Relaxed structures from a DFT study of one Ar atom in amorphous Y2Si2O7

They can include metastable forms, forms that only their symmetry keeps from distorting, and reference structures, such as a clean host or a free molecule. Many lattices were held, and may come from another functional. Learned potentials proposed many of the starting structures, and made any amorphous part.

A cell of the film with one added Ar (1 Ar, 70 O, 20 Si and 20 Y atoms), relaxed in r2SCAN+rVV10:
111
Lattice="11.2853 0.0111 -0.2338 0.0026 11.2191 -0.3618 -0.2313 -0.3634 11.5603" pbc="T T T"
Y 7.316 0.107 -0.066
O 2.838 10.154 -0.148
Y 9.117 2.884 -0.017
O 8.685 9.822 -0.04
O 11.184 9.275 0.056
Y 8.43 6.336 0.209
Si 4.439 2.594 0.269
O 5.318 1.211 0.605
Y 1.532 3.02 0.711
O 10.435 6.066 1.11
O 5.943 10.268 1.112
Y 5.909 8.029 1.232
Si 2.275 10.8 1.227
O 1.272 0.826 1.313
O 8.302 4.38 1.337
O 8.449 1.354 1.46
O 10.778 3.281 1.514
Y 10.47 0.119 1.648
O 3.654 2.967 1.633
Y 0.934 7.494 1.628
O 6.455 5.992 1.664
O 8.172 7.982 1.822
O 3.974 7.346 1.885
Si 5.112 0.317 2.017
Si 10.991 4.813 2.008
O 1.326 5.042 2.09
O 1.562 9.71 2.209
O 3.573 0.114 2.43
Si 7.149 4.768 2.419
O 8.908 10.509 2.642
O 6.331 3.508 2.936
Si 8.954 8.928 2.892
O 10.545 8.4 2.99
O 5.7 1.08 3.29
Si 3.683 6.777 3.349
Y 7.867 1.282 3.609
O 10.713 5.115 3.587
O 2.118 7.282 3.637
Y 4.336 3.097 3.717
Ar 5.944 9.688 3.735
O 3.647 5.193 3.76
O 7.893 5.321 3.838
O 0.016 0.789 3.871
O 1.902 2.897 4.3
O 8.328 8.53 4.361
Y 1.227 9.393 4.387
O 4.72 7.39 4.475
Y 1.517 5.228 4.6
Y 9.615 6.763 4.605
Si 1.026 1.621 4.797
O 8.437 2.969 5.075
O 3.245 9.417 5.205
Si 7.851 4.47 5.263
O 8.15 0.163 5.52
O 2.019 0.527 5.545
O 0.403 7.356 5.568
O 6.304 4.359 5.735
O 4.89 2.159 5.828
Si 4.262 8.277 5.759
O 0.04 2.108 6.144
O 8.712 5.435 6.255
Y 4.173 0.077 6.424
O 5.445 9.205 6.411
Y 7.712 9.508 6.383
O 0.799 4.715 6.538
O 0.342 9.741 6.48
O 9.556 8.08 6.584
Y 8.841 1.624 6.843
Si 5.599 3.308 6.761
O 3.471 7.254 6.762
Si -0.08 8.228 6.857
Si 0.452 3.351 7.215
Y 1.036 0.442 7.704
O 6.86 2.611 7.659
O 4.586 4.073 7.681
O 10.295 3.428 7.849
O 7.345 0.123 8.03
O 2.979 -0.224 8.07
O 1.585 2.65 8.135
Y 9.275 6.598 8.226
O 10.143 0.612 8.279
O 0.242 7.619 8.303
O 7.511 7.992 8.344
Si 3.548 7.196 8.391
O 4.972 1.171 8.791
Si 6.569 1.345 8.756
O 5.1 7.069 8.777
O 2.684 5.91 8.961
O 3.014 8.574 9.035
Y 3.501 3.263 9.283
O 9.948 9.534 9.3
Si 10.389 3.968 9.423
Si 6.262 8.027 9.401
O 0.087 5.25 9.471
Si 10.468 -0.095 9.687
O 5.779 9.573 9.741
Y 3.772 10.703 9.658
O 0.804 -0.298 9.851
O 8.931 4.514 9.893
Y 1.1 8.752 10.02
Si 1.573 5.567 10.134
O 7.291 1.585 10.182
O 9.408 7.206 10.329
O 10.902 2.856 10.43
Si 9.594 8.744 10.717
O 2.089 4.208 10.792
O 6.582 7.276 10.823
O 3.015 1.582 10.859
O 9.835 0.488 11.037
O 4.958 3.315 10.966
O 1.406 6.823 11.118

A cell of the film (70 O, 20 Si and 20 Y atoms), relaxed in r2SCAN+rVV10:
110
Lattice="11.2853 0.0111 -0.2338 0.0026 11.2191 -0.3618 -0.2313 -0.3634 11.5603" pbc="T T T"
O 8.739 10.005 -0.135
O 2.841 10.127 -0.119
Y 9.174 2.863 0.003
O 11.194 9.229 0.024
Y 7.172 0.131 0.084
Y 8.396 6.361 0.171
Si 4.468 2.518 0.512
Y 1.542 3.052 0.734
O 5.348 1.194 1.047
O 10.419 6.087 1.057
O 8.262 4.385 1.295
Y 5.813 7.962 1.323
Si 2.301 10.773 1.273
O 1.373 0.866 1.434
O 8.483 1.36 1.458
O 10.791 3.32 1.525
Y 0.966 7.481 1.528
O 6.029 10.175 1.484
Y 10.517 0.124 1.627
O 6.371 5.944 1.737
O 3.763 7.239 1.698
O 8.149 7.984 1.711
O 3.595 2.979 1.799
Si 10.981 4.858 1.985
O 1.316 5.094 2.068
O 1.433 9.735 2.204
Si 5.14 0.184 2.379
Si 7.112 4.693 2.403
O 3.575 -0.08 2.618
O 8.909 10.495 2.591
Si 8.86 8.92 2.833
O 6.319 3.397 2.924
O 10.437 8.368 3.028
Si 3.587 6.802 3.226
O 10.99 1.113 3.58
O 10.672 5.167 3.559
O 2.051 7.305 3.602
Y 7.99 1.233 3.661
O 5.667 0.836 3.757
Y 4.331 3.236 3.837
O 7.844 5.244 3.835
O 3.618 5.282 3.824
O 4.743 7.595 4.117
O 8.113 8.525 4.246
O 1.843 2.956 4.3
Y 1.106 9.308 4.354
Y 1.448 5.275 4.623
Y 9.504 6.784 4.554
Si 0.882 1.709 4.717
O 8.408 2.949 5.147
O 3.14 9.396 5.076
O 1.838 0.476 5.295
Si 7.811 4.445 5.289
O 8.363 0.156 5.541
Si 4.311 8.364 5.499
O 0.324 7.319 5.571
O 6.257 4.336 5.77
Y 4.113 0.124 5.907
O 4.727 2.291 5.957
O 5.479 9.391 5.984
O 0.066 2.134 6.185
O 8.649 5.457 6.25
Y 7.685 9.57 6.27
O 9.468 8.116 6.504
O 0.332 9.715 6.477
O 0.889 4.705 6.577
O 3.7 7.291 6.582
Si 11.119 8.234 6.607
Y 8.888 1.64 6.926
Si 5.579 3.34 6.882
Si 0.515 3.354 7.272
Y 1.137 0.439 7.562
O 6.835 2.564 7.713
O 3.198 0.034 7.796
O 10.331 3.46 7.859
O 4.702 4.126 7.918
O 7.331 0.114 7.99
O 1.637 2.631 8.186
Y 9.159 6.647 8.211
Si 3.552 7.289 8.224
O 10.296 0.697 8.31
O 0.098 7.618 8.294
O 7.433 8.09 8.372
O 2.925 8.693 8.746
Si 6.618 1.291 8.834
O 2.641 6.051 8.803
O 5.04 7.186 8.8
O 5.066 1.194 9.182
O 10.101 9.633 9.303
Y 3.62 3.117 9.421
Si 10.399 4.062 9.41
O 0.137 5.292 9.435
Si 6.204 8.105 9.461
Y 3.662 10.75 9.514
O 1.023 -0.294 9.744
Si 10.684 -0.015 9.694
O 8.927 4.634 9.805
O 5.68 9.63 9.844
Si 1.648 5.585 10.03
Y 1.112 8.719 9.966
O 7.478 1.47 10.2
O 9.315 7.3 10.289
O 10.912 3.005 10.469
O 2.191 4.241 10.714
Si 9.61 8.823 10.669
O 6.505 7.326 10.875
O 1.473 6.825 11.047
O 10.194 0.594 11.086
O 3.075 1.51 11.053
O 5.023 3.213 11.208
